[transition-state theory on rev-vdW-DF2 with r²SCAN+rVV10's prefactor] individual Bi atom on an uncovered GaAs(110) substrate (remark: the same calculation in r2SCAN+rVV10 missed its lab check on barriers): single-path hopping rate in the most favourable direction at 25 °C = 4.8e+06 s⁻¹, single-path hopping rate in the most favourable direction at 100 °C = 6.1e+07 s⁻¹, single-path hopping rate in the most favourable direction at 250 °C = 1.1e+09 s⁻¹, single-path hopping rate in the most favourable direction at 400 °C = 5.5e+09 s⁻¹
[r²SCAN with a full core hole] amorphous oxide of In and Zn in the atomic ratio 5:1, O atom (neighbours Zn at 1.90 Å (which has 4 O), In at 2.05 Å (5 O), In at 2.21 Å (4 O), In at 2.38 Å (6 O); 2.36 Å from the defect) at an O vacancy (charge 0; the missing O was bonded to 3 In; nearest metals In at 1.8 Å, In at 1.9 Å, In at 2.4 Å, Zn at 3.0 Å and In at 3.8 Å), broadening = 1 eV, energy calibrated to expt. ZnO peak (remark: such values missed their lab check; a learned potential made the glass): onset energy of the oxygen K-edge NEXAFS spectrum at the 0.25 Mb level = 531.35 eV, O K-edge XAS centroid (528–548 eV) = 538.33 eV, energy position of peak 1 of 2 in the O K-edge X-ray absorption near-edge structure = 534.6 eV, O K-edge NEXAFS peak energy (2nd peak out of 2) = 538.5 eV
[r2SCAN] interstitial O near the interface of ZrO2/SiO2 on Si(001), 1.5 Å into the amorphous SiO2 from interface 3, the second interface of SiO2 with ZrO2, bonded to 1 O + 1 Si at charge 0, bonded to 2 Si at charge -2, Fermi level at the VBM of Si, against O2 molecules (remark: one site in one model; not checked against measurements): formation energy of the defect with charge q = 0 = 0.86 eV
[PBEsol on HSE06 geometries] MgO, F_O-Ti_Mg associate, charge +1, spin 1, about C4v symmetry, nucleus: Ti with 5 O at 2.13 to 2.16 Å and 1 F at 2.24 Å, part of the defect and with the most spin (remark: transition-metal guests' couplings missed their lab check; much of the isotropic part may be the PAW potential's error; the orbital term is left out, and may be large): ⁴⁷Ti isotropic hyperfine coupling constant = 31.8 MHz
[LAK on r²SCAN geometries] Ga2O3 (amorphous), Ga atom (with a share of the trapped electrons; neighbours O at 1.86, 1.97 and 1.97 Å; nearest metal Ga at 2.62 Å; 1.56 Å from the defect) at an O vacancy (charge 0; the missing O was bonded to 3 Ga; nearest metals Ga at 1.6 Å, Ga at 1.7 Å, Ga at 1.8 Å, Ga at 3.2 Å and Ga at 3.4 Å) (remark: such values missed their lab check; a learned potential made the glass): ⁷¹Ga C_Q = -23.2 MHz, quadrupole asymmetry parameter η = 0.62
[PBEsol] Ni [Fm-3m], free-standing 2.94 nm thick (100) film, 17 atomic layers: relaxed interlayer spacing d_1,2 (layers numbered from the top) = 1.671 angstrom, relaxed interlayer spacing d_2,3 (layers numbered from the top) = 1.745 angstrom, relaxed interlayer spacing d_3,4 (layers numbered from the top) = 1.738 angstrom
[harmonic transition-state theory on optB88-vdW//rev-vdW-DF2] the reaction N2H4* → 2 NH2* on Rh(211) precovered with 5.6 Cl per nm², 1.07 nm² cell (remark: the same calculation in rev-vdW-DF2 missed its lab check on clean surfaces' barriers; any barrier to entering the layer is left out): log10 of the probability of reaction per impinging gas molecule at 300 °C, provided the layer does not block it = 0.0
[r²SCAN+rVV10] clean monoclinic HfO2(-111) surface, surface O atom (bonded to 2 Hf, and to Si of the adsorbate; 0.1 Å above the adsorbate-free surface's top heavy atom; one of 2 alike) beside the adsorbed product of the step SiCl3* → SiCl2* + Cl* (earlier: Si2Cl6 dissociates at its bond to SiCl3; SiCl3 = trichlorosilyl), at a coverage of 0.76/nm² (remark: the product may have lower forms): shortest O–Hf bond length = 2.15 angstrom, maximum bond distance r_max(O–Hf) = 2.28 angstrom, bond length between surface O and adsorbate Si = 1.62 angstrom
[r²SCAN ΔSCF on r²SCAN+rVV10 geometries] Ge(100)-2×1 surface saturated with H–Ge–Ge–SH dimers, all oriented the same way within a row, Cl atom (in Cl3Ti; bonded to Ti; accepting an H bond from S; one of 3 alike) of the adsorbed product of the step S-H* + TiCl4 → S-TiCl3* + HCl, at a coverage of 0.78/nm² (remark: not checked against measurements; the product may have lower forms; less sure, as electrons probably drifted into a level that the hole pulls down): EB(Cl 2p3/2) − EB(Cl 2p3/2, Cl bonded to Ti in TiCl4 gas) = -1.87 eV, Cl 2p3/2 core-level shift minus its initial-state part, relative to Cl bonded to Ti in gas-phase TiCl4 = -1.67 eV
[r2SCAN] HfZrO4 [Pc, no. 7], W_Hf-Y_Hf associate, chemically ordered alloy, most stable configuration at every charge state (remark: the supercell may bias an open shell's anisotropy; not checked against measurements): dE_f/dε_∥ ((001) biaxial strain, tension positive, charge state -1, EF = E_VBM) = -82 meV/%, dE_f/dε (uniaxial stress ∥ [100], tensile ε > 0, q = -1, EF = E_VBM) = 5 meV/%
[r2SCAN] orthorhombic Hf0.5Zr0.5O2 between W(001) electrodes, W atom (bonded to 8 W at 2.51 to 3.32 Å and 2 Hf at 3.04 to 3.53 Å; 2.0 Å from the defect's centre; in the electrode's outer plane that the polarization points towards) at an O vacancy (2.0 Å into the orthorhombic Hf0.5Zr0.5O2 from the electrode's outer plane that the polarization points towards) in a stack (remark: one small model of the interface): topological (Bader) charge of W in the ground state = -0.38 e
[binary-encounter-Bethe (BEB) theory on Hartree-Fock orbitals with an ωB97M-V threshold] gaseous W(PF3)4, name: tetrakis(trifluorophosphine)tungsten (remark: not checked against measurements): maximum total ionisation cross section by electron impact = 24.7 Å², peak position of the electron-impact ionization cross section = 106 eV
[DD-r²SCAN] GaN, Sn_Ga-V_Ga associate, lowest formation energy configuration for each q (remark: not checked against measurements): lowest eigenvalue of the elastic dipole tensor in charge state 0 (positive for lattice expansion) = 8.2 eV, median of the three elastic dipole tensor eigenvalues for the defect with charge 0 (positive when the crystal tends to expand) = 11.1 eV, largest principal value of the elastic dipole tensor in charge state 0 (positive for lattice expansion) = 13.0 eV
[HSE06 on r²SCAN geometries] amorphous oxide of Ga and Zn in the atomic ratio 1:1, Ga atom (bonded to 5 O; 2.59 Å from the defect) at interstitial H (charge -1; as a hydroxyl; nearest metals Ga at 2.5 Å, Ga at 2.6 Å, Zn at 2.6 Å, Zn at 2.9 Å and Zn at 3.4 Å) (remark: such values missed their lab check; a learned potential made the glass; metals trap two of the electrons; includes a lasting rearrangement of the glass): ⁷¹Ga C_Q = -5.3 MHz
[r²SCAN+rVV10] otherwise hydrogen-covered silicon (110) face, band of the Si-H stretch of SiH bonded to three Si (2 modes per cell) at the reacting site after the step SiH2Cl2(g) → SiH2Cl* + Cl* (at two bonded surface atoms (bare Si and bare Ge)), cell covering 1.3 square nanometres (remark: not checked against measurements; the product may have lower forms): infrared band strength per cell for out-of-plane polarisation = 11 km/mol
[RPBE//rev-vdW-DF2] reaction AlH3(N(CH3)3)* → AlH3* + N(CH3)3* on Al/Co-terminated CoAl(110) precovered with 6.6 Cl per nm², 0.91 nm² of surface per periodic cell (remark: the layer rearranges into a higher form than its reference, and a lower one may exist; no saddle was found on the path): peak energy of the proposed reaction pathway with respect to the adsorbed reactant = 0.64 eV